Simulation summary

Task: estimate the r2SCAN+rVV10 result for a Hf atom (in C2H7HfO2; bonded to H and 2 O, and to 2 O of the surface) of the adsorbed product of the step O-Hf(OMe)3* → O-HfH(OMe)2* + H2C=O (earlier: Hf(OMe)4 monomer binds at O-H and loses OMe as MeOH) on hydroxylated α-cristobalite SiO2(101) (single silanols, 4.9 OH/nm²) (θ = 0.61 nm⁻²) (remark: the product may have lower forms).
Answer: r(Hf-H) 1.84 angstrom, shortest Hf–O bond length 1.95 angstrom, longest Hf-O bond distance 2.01 angstrom, min. Hf-O bond length (to surface) 1.94 angstrom, maximum bond length r_max(Hf–O_surf) 2.33 angstrom and height h above the top non-H atom of the adsorbate-free slab 1.1 angstrom